First-principles data

CuGaO2 doped to 10^20.15 cm⁻³ with magnesium and prepared at a growth temperature of 890 °C, a copper share of 1 and an anion share of 0.6 by r2SCAN => log10 of the holes per cm³ 19.71, log10 of the compensating charge per cm³ 14.34, supersaturation -0.683 eV
TaMoC2(10-14) surface in R-3m, rhombohedral by r2SCAN+rVV10 => work function 4.08 eV
RhOF in Pmmn, orthorhombic by r2SCAN+D4 => net magnetic moment 0.00 μB/atom
Tl2Zn3Ga4S12 in I-4, tetragonal by r2SCAN+rVV10 => density 4.55 g/cm³, energy above competing phases 54 meV/atom, cohesive energy 3.52 eV/atom